Calculated properties

r²SCAN run on RbGa(SeO4)2 (C2/m) finished: mean Bader charge (Rb) = 0.91 e, mean Bader charge (Ga) = 2.12 e, mean Bader charge (Se) = 3.01 e, mean Bader charge (O) = -1.13 e
r²SCAN run on Sr2ScGaO5 (Cmc2_1) finished: mean Bader charge (Sr) = 1.59 e, mean Bader charge (Sc) = 2.03 e, mean Bader charge (Ga) = 1.85 e, mean Bader charge (O) = -1.41 e
r²SCAN run on CaYCuS3 (Cmcm) finished: mean Bader charge (Ca) = 1.55 e, mean Bader charge (Y) = 1.99 e, mean Bader charge (Cu) = 0.37 e, mean Bader charge (S) = -1.31 e
r²SCAN run on ScZrS3 (P-6c2) finished: mean Bader charge (Sc) = 1.78 e, mean Bader charge (Zr) = 1.98 e, mean Bader charge (S) = -1.25 e
r2SCAN+rVV10 run on C9H10Cl2CuN2 (P-1) finished: mean Bader charge (N) = -1.31 e, mean Bader charge (H) = 0.10 e, mean Bader charge (Cu) = 1.02 e, mean Bader charge (C) = 0.21 e, mean Bader charge (Cl) = -0.64 e
r²SCAN run on Sr4GeSi3 (Pmm2) finished: mean Bader charge (Sr) = 1.29 e, mean Bader charge (Ge) = -1.36 e, mean Bader charge (Si) = -1.27 e
r²SCAN run on Mg3Pd3Ga8 (Immm) finished: mean Bader charge (Mg) = 1.60 e, mean Bader charge (Pd) = -1.09 e, mean Bader charge (Ga) = -0.19 e
r²SCAN run on CoPd2 (Immm) finished: mean Bader charge (Co) = 0.51 e, mean Bader charge (Pd) = -0.26 e